[DFT-r2SCAN] L12 Zr3Al (remark: doubtful: it includes the strain energy of another functional's geometry): formation energy per atom = -0.32 eV atom⁻¹